First-principles data

| crystal | space group | case | functional | result |
|---|---|---|---|---|
| Ti2Si | P-62m, hexagonal | (10-10) face, slab thickness = 17.7 Å | DFT (r2SCAN) | mean NN distance 2.568 Å; slab thickness between the outermost nuclei 16.20 Å; smallest interatomic separation 2.478 Å |
| CaMg5Cu2 | Immm | (010) surface, 8.2 Å film | DFT (r2SCAN) | mean NN distance 2.727 Å; slab thickness between the outermost nuclei 7.078 Å; smallest interatomic separation 2.638 Å |
| Bi4S3Se3 | Pmc21 | (110) surface, 7.8 Å film | DFT (PBEsol) | mean NN distance 2.645 Å; slab thickness between the outermost nuclei 6.941 Å; smallest interatomic separation 2.503 Å |
| CaIrGa4 | Pmma | (001) surface, 13.8 Å film | DFT (r2SCAN) | mean NN distance 2.611 Å; slab thickness between the outermost nuclei 12.13 Å; smallest interatomic separation 2.392 Å |
| La3PSe2 | Immm | (001) surface, 12.8 Å film | DFT (r2SCAN) | mean NN distance 2.968 Å; slab thickness between the outermost nuclei 10.93 Å; smallest interatomic separation 2.855 Å |
| MoWNb | I4mm, tetragonal | (110) face, slab thickness = 11.2 Å | DFT (r2SCAN) | mean NN distance 2.689 Å; slab thickness between the outermost nuclei 9.095 Å; smallest interatomic separation 2.615 Å |
| VErO4 | I4_1/a, tetragonal | (001) face, slab thickness = 11.0 Å | DFT (PBEsol) | mean NN distance 1.809 Å; slab thickness between the outermost nuclei 10.05 Å; smallest interatomic separation 1.689 Å |
| CaTlTeI | R3m | sheet, 3 layers | r²SCAN+rVV10 | mean NN distance 3.163 Å; thickness excluding van der Waals radii 22.63 Å; mean interlayer distance 8.581 Å |
| Ga3RhCa3Ge2 | P-62m, hexagonal | (10-10) face, slab thickness = 5.9 Å | DFT (r2SCAN) | mean NN distance 2.737 Å; slab thickness between the outermost nuclei 5.018 Å; smallest interatomic separation 2.612 Å |
| RhTi7 | Immm, orthorhombic | (100) face, slab thickness = 6.1 Å | DFT (r2SCAN) | mean NN distance 2.606 Å; slab thickness between the outermost nuclei 4.488 Å; smallest interatomic separation 2.443 Å |
| BiSrO2Br | P2_1/m, monoclinic | (110) face, slab thickness = 10.8 Å | hybrid DFT (HSE06) | mean NN distance 2.368 Å; slab thickness between the outermost nuclei 9.476 Å; smallest interatomic separation 2.035 Å |
| CuPt3Sc3Ge2 | P-62m, hexagonal | (10-10) face, slab thickness = 17.0 Å | DFT (r2SCAN) | mean NN distance 2.567 Å; slab thickness between the outermost nuclei 15.86 Å; smallest interatomic separation 2.501 Å |
| beta-Ta2N | - | (11-20) face, slab thickness = 5.3 Å | DFT (r2SCAN) | mean NN distance 2.075 Å; slab thickness between the outermost nuclei 3.985 Å; smallest interatomic separation 2.038 Å |
| ZnMn2Zr3 | P4/mmm, tetragonal | (110) face, slab thickness = 6.8 Å | DFT (PBEsol) | mean NN distance 2.680 Å; slab thickness between the outermost nuclei 4.595 Å; smallest interatomic separation 2.585 Å |
| MoV2O6 | P4_2/mnm, tetragonal | (001) face, slab thickness = 4.1 Å | DFT (r2SCAN) | mean NN distance 1.831 Å; slab thickness between the outermost nuclei 2.684 Å; smallest interatomic separation 1.812 Å |
| AgMg2Ca3 | P4/mmm, tetragonal | (110) face, slab thickness = 5.2 Å | DFT (r2SCAN) | mean NN distance 3.122 Å; slab thickness between the outermost nuclei 4.382 Å; smallest interatomic separation 2.984 Å |
| Zn4HgSTe4 | R3m, rhombohedral | (11-20) face, slab thickness = 6.4 Å | hybrid DFT (HSE06) | mean NN distance 2.539 Å; slab thickness between the outermost nuclei 5.085 Å; smallest interatomic separation 2.274 Å |
| Al2CuCo | Fm-3m, cubic | (110) face, slab thickness = 10.2 Å | DFT (r2SCAN) | mean NN distance 2.460 Å; slab thickness between the outermost nuclei 8.341 Å; smallest interatomic separation 2.397 Å |
| Ag3Te | P63/mmc | (0001) surface, 4.7 Å film | DFT (r2SCAN) | mean NN distance 2.843 Å; slab thickness between the outermost nuclei 2.735 Å; smallest interatomic separation 2.750 Å |
| Mo3Ta2Ti | P4/mmm, tetragonal | (110) face, slab thickness = 6.7 Å | DFT (r2SCAN) | mean NN distance 2.734 Å; slab thickness between the outermost nuclei 4.519 Å; smallest interatomic separation 2.685 Å |
| AlBN2 | Pc, monoclinic | (010) face, slab thickness = 16.9 Å | hybrid DFT (HSE06) | mean NN distance 1.558 Å; slab thickness between the outermost nuclei 15.12 Å; smallest interatomic separation 1.451 Å |
| CaI2 | R-3m | sheet, 1 layer | HSE06+D3 | mean NN distance 3.148 Å; thickness excluding van der Waals radii 3.527 Å; unit cell dimension a 4.517 Å |
| In2Mg6N | Fm-3m, cubic | (111) face, slab thickness = 5.1 Å | DFT (r2SCAN) | mean NN distance 2.369 Å; slab thickness between the outermost nuclei 2.993 Å; smallest interatomic separation 2.149 Å |
| Sn2Ag8Mg | C2/m, monoclinic | (100) face, slab thickness = 14.6 Å | DFT (r2SCAN) | mean NN distance 2.869 Å; slab thickness between the outermost nuclei 13.70 Å; smallest interatomic separation 2.842 Å |
| AuCuCs2I6 | I4/mmm, tetragonal | (100) face, slab thickness = 8.1 Å | hybrid DFT (HSE06) | mean NN distance 2.863 Å; slab thickness between the outermost nuclei 7.681 Å; smallest interatomic separation 2.433 Å |
| Pd3NbMg2 | P4/mmm, tetragonal | (101) face, slab thickness = 5.6 Å | DFT (r2SCAN) | mean NN distance 2.644 Å; slab thickness between the outermost nuclei 4.920 Å; smallest interatomic separation 2.581 Å |
| InSb3STe5 | Cm, monoclinic | two-dimensional structure, 1L nanosheet | r²SCAN+D3(BJ) | mean NN distance 2.877 Å; thickness excluding van der Waals radii 7.197 Å; unit cell dimension a 4.184 Å; lattice parameter b 7.298 Å |
| Ta2Zr3C5 | C2/m, monoclinic | (100) face, slab thickness = 9.3 Å | DFT (r2SCAN) | mean NN distance 2.139 Å; slab thickness between the outermost nuclei 8.117 Å; smallest interatomic separation 2.026 Å |
| InMgSr3 | Cmcm, orthorhombic | (010) face, slab thickness = 11.0 Å | DFT (r2SCAN) | mean NN distance 3.500 Å; slab thickness between the outermost nuclei 7.952 Å; smallest interatomic separation 3.476 Å |
| OsTaSb | F-43m, cubic | (110) face, slab thickness = 8.7 Å | DFT (r2SCAN) | mean NN distance 2.584 Å; slab thickness between the outermost nuclei 7.056 Å; smallest interatomic separation 2.485 Å |
| SrLi4As2 | R-3m, rhombohedral | (11-20) face, slab thickness = 6.6 Å | hybrid DFT (HSE06) | mean NN distance 2.570 Å; slab thickness between the outermost nuclei 4.429 Å; smallest interatomic separation 2.398 Å |
| Co2CaBP | I4mm, tetragonal | (100) face, slab thickness = 7.2 Å | DFT (PBEsol) | mean NN distance 2.160 Å; slab thickness between the outermost nuclei 5.706 Å; smallest interatomic separation 1.897 Å |